orthorhombic CuNiSc [Cmcm] by DFT (r2SCAN) -> enthalpy of formation -0.4 eV/atom
alpha-MoMnO4, temperature: 300 by Boltzmann equation in PET-OMat, on a structure that the potential relaxed and DFT didn't -> mean ratio of phonon linewidth to phonon frequency at 300 K from the Boltzmann equation with MLIP force constants 8.48 %
monoclinic ordered MgSnAs0.5P1.5(201) surface [C2] by r2SCAN+rVV10 -> E_surf 0.9 J m-2
tetragonal Zn4Fe5 [I4/mmm] by DFT (r2SCAN) -> net magnetic moment μ 1.4 μB per atom
KYTe2 [R-3m] by r2SCAN+rVV10 -> shear modulus 20 GPa, Young's modulus 51 GPa
orthorhombic Nd2O5C [Cmcm] by r2SCAN+rVV10 -> bulk modulus B_0 132 GPa
monoclinic GeSi2Se6 [C2/c] by perturbation theory (r2SCAN) -> ε_∞ used in AMSET 6.7
tetragonal FeTa8(100) surface [I4/mmm] by DFT (r2SCAN) -> E_surf 2.8 J m-2